{"compound": "potassium tetrachlorochromate(II)", "space_group": "I4/mmm, No. 139", "method": "r2SCAN+U+rVV10", "magnetic moment [μB/atom]": 0.57}
{"compound": "intermetallic Ba₇Pt₃", "space_group": "P6₃mc, No. 186", "method": "r2SCAN meta-GGA", "magnetic moment [μB/atom]": 0.04}
{"compound": "rubidium potassium neptunium oxide Rb₄KNp₃O₁₂", "space_group": "I4/mmm, No. 139", "method": "r2SCAN+U", "magnetic moment [μB/atom]": 0.00}
{"compound": "CaInPuBr6", "space_group": "P-31c", "method": "r2SCAN+U", "magnetic moment [μB/atom]": 0.56}
{"compound": "iron titanium niobium oxide FeTiNbO₆", "space_group": "P4₂nm, No. 102", "method": "r2SCAN+U", "magnetic moment [μB/atom]": 0.00}
{"compound": "protactinium neptunium nitride Pa₅NpN₆", "space_group": "C2/m, No. 12", "method": "r2SCAN meta-GGA", "magnetic moment [μB/atom]": 0.00}
{"compound": "ordered La₃In₀.₇₅Al₀.₂₅", "space_group": "P4/mmm, No. 123", "method": "r2SCAN meta-GGA", "magnetic moment [μB/atom]": 0.17}
{"compound": "lanthanum yttrium molybdenum oxide LaYMo₂O₈", "space_group": "I-4, No. 82", "method": "r2SCAN+U", "magnetic moment [μB/atom]": 0.00}
{"compound": "rubidium yttrium plutonium sulfide Rb₃Y₃PuS₈", "space_group": "R-3m, No. 166", "method": "r2SCAN+rVV10", "magnetic moment [μB/atom]": 0.27}
{"compound": "sodium neptunium titanium sulfide Na₄Np₃TiS₈", "space_group": "R-3m, No. 166", "method": "r2SCAN meta-GGA", "magnetic moment [μB/atom]": 0.81}
{"compound": "SrRhPuO6", "space_group": "P-31c", "method": "r2SCAN+U", "magnetic moment [μB/atom]": 0.00}
{"compound": "Ba3NiOs2O9", "space_group": "P-3m1", "method": "r2SCAN+U", "magnetic moment [μB/atom]": 0.00}
{"compound": "intermetallic FeRhCu₂", "space_group": "I-4m2, No. 119", "method": "r2SCAN meta-GGA", "magnetic moment [μB/atom]": 0.98}
{"compound": "intermetallic YCo₆Ga₆", "space_group": "Immm, No. 71", "method": "r2SCAN meta-GGA", "magnetic moment [μB/atom]": 0.00}
{"compound": "C₁₈H₂₆Mo₄N₆O₁₄", "space_group": "P-1, No. 2", "method": "r2SCAN+rVV10", "magnetic moment [μB/atom]": 0.00}
{"compound": "cesium iron copper hydride Cs₂FeCuH₆", "space_group": "P-3m1, No. 164", "method": "r2SCAN meta-GGA", "magnetic moment [μB/atom]": 0.00}